Simulation summary

r²SCAN+rVV10 run on a-GeSe2, reaction Ge-Se + NH3 → Ge-NH2 + H-Se of one molecule with one Ge-Se bond, at one 2.4 Å bond picked as typical, with the attacked Ge bonded to 4 Se, and the leaving Se to 2 Ge at an angle of 101° to the bond, with the molecule beside it, before it reacts (remark: a learned potential made the glass) finished: distance between the attacked Ge and the leaving Se = 2.44 Å, separation between the Ge under attack and the incoming molecule's N = 2.30 Å, d(N_molecule–H_transferred) = 1.02 Å, distance between the leaving-group selenium and the transferring hydrogen = 3.26 Å